According to r²SCAN, an In atom (bonded to 6 O; 3.78 Å from the defect) at interstitial H (charge +1; as a hydroxyl; nearest metals In at 2.5 Å, Zn at 2.5 Å, Zn at 2.8 Å, In at 2.9 Å and In at 3.0 Å) in amorphous In-Ga-Zn oxide (In:Ga:Zn = 3:2:1) (remark: not checked against measurements; a learned potential made the glass; without the cell's charged background, about 0.2 eV higher per unit of positive charge; with the core hole its sign may differ) has an In 1s BE shift (initial state only) vs. mean In BE of the defect-free film of 0.30 eV and an In 1s BE shift (initial state only, same atom, defective minus pristine) of 0.01 eV. According to r²SCAN, an In atom (neighbours O at 2.16, 2.19, 2.24, 2.24 and 2.29 Å; H at 1.89 Å; nearest metal In at 3.29 Å; 1.89 Å from the defect) at an O vacancy holding one H (charge +1; as H on metal; the missing O was bonded to 4 In; nearest metals In at 2.0 Å, In at 2.2 Å, In at 2.3 Å, In at 2.6 Å and In at 3.6 Å) in amorphous In-Ga oxide (In:Ga = 2:1) (remark: not checked against measurements; a learned potential made the glass; without the cell's charged background, about 0.2 eV higher per unit of positive charge; with the core hole its sign may differ) has an In 1s BE shift (initial state only) vs. mean In BE of the defect-free film of 0.33 eV and an In 1s BE shift (initial state only, same atom, defective minus pristine) of 0.26 eV. According to r²SCAN, an In atom (bonded to 5 O; 3.04 Å from the defect) at an O vacancy (charge +2; the missing O was bonded to 2 In and 1 Zn; nearest metals Zn at 2.4 Å, Zn at 2.6 Å, In at 2.7 Å, In at 3.0 Å and In at 3.1 Å) in In-Ga-Zn oxide (amorphous, 2:1:3 metal atomic ratio) (remark: not checked against measurements; a learned potential made the glass; without the cell's charged background, about 0.2 eV higher per unit of positive charge; with the core hole its sign may differ) has an In 1s BE shift (initial state only) vs. mean In BE of the defect-free film of 0.17 eV and an In 1s BE shift (initial state only, same atom, defective minus pristine) of 0.05 eV. At the r²SCAN level, an In atom (bonded to 6 O; 3.27 Å from the defect) at an O vacancy with one H 2.6 Å away (charge -1; as H on metal; the missing O was bonded to 3 In; the metals nearest to the vacant site are In at 1.5 Å, In at 2.0 Å, In at 2.3 Å, Ga at 3.1 Å and Zn at 3.2 Å) in amorphous In-Ga-Zn oxide (In:Ga:Zn = 2:3:1) (remark: not checked against measurements; a learned potential made the glass; metals trap two of the electrons, and in HSE06 such forms are almost never as stable as charge +1; without the cell's charged background, about 0.2 eV higher per unit of positive charge; with the core hole its sign may differ) shows an In 1s BE shift (initial state only) vs. mean In BE of the defect-free film of -0.31 eV and an In 1s BE shift (initial state only, same atom, defective minus pristine) of -0.06 eV. According to r²SCAN, an In atom (bonded to 6 O; 3.68 Å from the defect) at an O vacancy holding two H (charge 0; as two H on metals; the missing O was bonded to 3 In and 1 Ga; nearest metals Ga at 1.9 Å, In at 2.3 Å, In at 2.4 Å, In at 2.8 Å and Zn at 3.3 Å) in InGaZnO4 in a low-density amorphous state at 5.53 g/cm³ (remark: not checked against measurements; a learned potential made the glass; includes a lasting rearrangement of the glass; with the core hole its sign may differ) has an In 1s BE shift (initial state only) vs. mean In BE of the defect-free film of -0.35 eV and an In 1s BE shift (initial state only, same atom, defective minus pristine) of -0.12 eV. According to r²SCAN, an In atom (with a share of the trapped electrons; neighbours O at 2.11, 2.14, 2.29 and 2.30 Å; nearest metal Ga at 2.67 Å; 1.62 Å from the defect) at an O vacancy (charge 0; the missing O was bonded to 1 In, 1 Ga and 2 Zn; nearest metals Ga at 1.6 Å, In at 1.6 Å, Zn at 2.7 Å, Zn at 2.9 Å and Ga at 3.1 Å) in In-Ga-Zn oxide (amorphous, 1:1:2 metal atomic ratio) (remark: not checked against measurements; a learned potential made the glass; with the core hole its sign may differ) has an In 1s BE shift (initial state only) vs. mean In BE of the defect-free film of 0.21 eV and an In 1s BE shift (initial state only, same atom, defective minus pristine) of 0.25 eV. According to r²SCAN, an In atom (bonded to 5 O; 2.91 Å from the defect) at interstitial H (charge +1; as a hydroxyl; nearest metals In at 2.7 Å, In at 2.8 Å, Zn at 2.8 Å, In at 2.9 Å and In at 3.1 Å) in amorphous In-Zn-O with In:Zn = 2:1 (remark: not checked against measurements; a learned potential made the glass; without the cell's charged background, about 0.2 eV higher per unit of positive charge; with the core hole its sign may differ) has an In 1s BE shift (initial state only) vs. mean In BE of the defect-free film of -0.19 eV and an In 1s BE shift (initial state only, same atom, defective minus pristine) of 0.02 eV. According to r²SCAN, an In atom (bonded to 5 O; 3.44 Å from the defect) at interstitial H (charge -1; as a hydroxyl; nearest metals In at 2.6 Å, In at 2.7 Å, In at 2.9 Å, In at 3.2 Å and In at 3.2 Å) in In2O3 with an amorphous structure (remark: not checked against measurements; a learned potential made the glass; metals trap two of the electrons, and in HSE06 such forms are almost never as stable as charge +1; includes a lasting rearrangement of the glass; without the cell's charged background, about 0.2 eV higher per unit of positive charge; with the core hole its sign may differ) has an In 1s BE shift (initial state only) vs. mean In BE of the defect-free film of 0.06 eV and an In 1s BE shift (initial state only, same atom, defective minus pristine) of 0.30 eV. At the r²SCAN level, an In atom (bonded to 4 O; to 5 O without the defect; 2.28 Å from the defect) at an O vacancy (charge 0; the missing O was bonded to 2 In and 2 Zn; nearest metals Zn at 1.5 Å, In at 1.9 Å, In at 2.3 Å, Zn at 2.3 Å and Zn at 3.5 Å) in In-Ga-Zn oxide (amorphous, 3:1:1 metal atomic ratio) (remark: not checked against measurements; a learned potential made the glass; it may ionize in a larger cell; with the core hole its sign may differ) shows an In 1s BE shift (initial state only) vs. mean In BE of the defect-free film of 0.49 eV and an In 1s BE shift (initial state only, same atom, defective minus pristine) of 0.33 eV. At the r²SCAN level, an In atom (bonded to 6 O; 3.26 Å from the defect) at interstitial H (charge -1; as a hydroxyl; nearest metals Zn at 2.4 Å, In at 2.6 Å, In at 2.7 Å, In at 3.0 Å and In at 3.3 Å) in In-Ga-Zn oxide (amorphous, 4:1:1 metal atomic ratio) (remark: not checked against measurements; a learned potential made the glass; metals trap two of the electrons, and in HSE06 such forms are almost never as stable as charge +1; includes a lasting rearrangement of the glass; without the cell's charged background, about 0.2 eV higher per unit of positive charge; with the core hole its sign may differ) shows an In 1s BE shift (initial state only) vs. mean In BE of the defect-free film of -0.31 eV and an In 1s BE shift (initial state only, same atom, defective minus pristine) of 0.07 eV. At the r²SCAN level, an In atom (bonded to 5 O and 1 H; to 6 O without the defect; 2.06 Å from the defect) at an O vacancy holding one H (charge -1; as H on metal; the missing O was bonded to 2 In and 2 Zn; nearest metals Zn at 1.9 Å, In at 2.1 Å, Zn at 2.4 Å, In at 2.5 Å and Zn at 2.9 Å) in amorphous In-Zn oxide (In:Zn = 1:2) (remark: not checked against measurements; a learned potential made the glass; it may ionize in a larger cell; metals trap two of the electrons, and in HSE06 such forms are almost never as stable as charge +1; includes a lasting rearrangement of the glass; without the cell's charged background, about 0.2 eV higher per unit of positive charge; with the core hole its sign may differ) shows an In 1s BE shift (initial state only) vs. mean In BE of the defect-free film of -0.02 eV and an In 1s BE shift (initial state only, same atom, defective minus pristine) of 0.16 eV.